First-principles data

With rev-vdW-DF2, we obtain for the reaction Co(EtCp)* + H* → Co* + EtCpH* on Si-terminated CoSi2(111) (EtCpH: 1-ethylcyclopentadiene) (remark: the saddle is only one stage's, and another may be higher; DFT didn't follow the whole path; the saddle is mainly another motion than the bond's breaking) a dTS(Co-C), breaking bond of 2.78 Å, a C–H distance in the transition state, forming bond of 1.14 Å, an absolute value of the transition-state imaginary frequency, frozen slab of 131 cm⁻¹, a net QTAIM charge on the adsorbate in the transition state of -0.71 e and a ZPE correction to Ea,fwd of 0.03 eV.
With rev-vdW-DF2, we obtain for Co(CH₂CHCH₂)(CO)(a) → Co(CO)(a) + CH₂CHCH₂(a), CoAl(110), Al/Co termination (remark: a structure isn't fully relaxed) a dTS(Co-C), breaking bond of 2.44 Å, an absolute value of the transition-state imaginary frequency, frozen slab of 58 cm⁻¹, a net QTAIM charge on the adsorbate in the transition state of -1.12 e and a ZPE correction to Ea,fwd of -0.03 eV.